Computed values

ZrTa2SiC2 in #186 by DFT-PBEsol → volume 13.3 A^3/atom
BaSrPd2Si2Ge4 in Amm2 by WC → volume 20.1 A^3/atom